| Compound | System | Functional | Remark | Direction-averaged optical permittivity |
|---|---|---|---|---|
| gallium and tantalum co-doped tetragonal-phase Hf0.5Zr0.5O2 (P42/nmc), at 6.25% and 6.25% of cation sites, respectively | zero external stress, random alloy modelled by one Hf14Zr14Ga2Ta2O64 SQS | DFT (LDA) | not checked against measurements; the cell is held, and may deform if free | 5.37 |